crystal, system, functional, remark, Bader charge of the reacting H atom at the transition state [e], Bader charge of the reacting Ga atom at the transition state [e], Bader charge of the reacting C atom at the transition state [e]
a-HfO2 (6.7 OH/nm²), "reaction O-H* + GaMe3 → O-GaMe2* + CH4 (GaMe3 = trimethylgallium) at a full inhibitor layer of butanethiol (bound by BuSH + OH* → C4H9S* + H2O; 3.3 per nm²), less one molecule per cell,, 1.19 nm² of surface per supercell", r2SCAN+rVV10, one patch of a glass that a learned potential made, 0.44, 1.47, -0.49